aminated (001) surface of monoclinic HfO2 with 3.8 bridging NH2 and 3.8 bridging OH groups per nm², surface Hf atom (bonded to 5 O and N, and to Cl of the adsorbate; 1.2 Å below the adsorbate-free surface's top heavy atom) beside the adsorbed product of the step N-H* + HfCl4 → N-HfCl3* + HCl, areal coverage of 0.95 per square nanometer by r2SCAN ΔSCF on r2SCAN+rVV10 geometries (remark: its lab check passed, but had no case like this; the surface is metastable, as it has a lower form; its calibration, in a metal, may not carry over; the product may have lower forms; less sure for a transition metal in a compound) → core-level Hf 4f7/2 binding energy (from the vacuum level of the adsorbate-free surface, calibrated to one measured line) 20.59 eV
α-cristobalite SiO2(101) surface with 4.9 single silanol groups per nm², Hf atom (in C6H18HfMgN3O; bonded to O and 3 N) of the adsorbed product of the step Mg-O-H* + Hf(NMe2)4 → Mg-O-Hf(NMe2)3* + HNMe2 (earlier: MgCp2 binds at O-H and loses Cp as CpH, then H2O replaces the grafted group's Cp with OH, releasing CpH), areal coverage of 0.61 per square nanometer by r2SCAN ΔSCF on r2SCAN+rVV10 geometries (remark: its lab check passed, but had no case like this; its calibration, in a metal, may not carry over; the product may have lower forms; less sure for a transition metal in a compound) → core-level Hf 4f7/2 binding energy (from the vacuum level of the adsorbate-free surface, calibrated to one measured line) 20.90 eV